Computed values

rocksalt cesium fluoride (using the r²SCAN-relaxed structure) was studied in r2SCAN with independent particles and HSE06's gap, where its high-frequency dielectric constant ε∞ equals 2.30. In the lab, it shows an electronic permittivity of 2.16.
tetragonal lead tungstate was studied in HSE06+D3 (remark: D3 may have made this false), where its high-frequency dielectric constant ε∞ equals 4.39. As measured, PbWO4 (I41/a) has an electronic permittivity of 4.3 (single crystal, in the basal plane, 293 K, infrared reflectivity oscillator fit).
h-yttrium indium oxide was studied in r2SCANh, where its high-frequency dielectric constant ε∞ equals 3.84.
Within r2SCAN+D3, scheelite-type strontium molybdate (I41/a, no. 88) is found to have a high-frequency dielectric constant ε∞ of 3.49.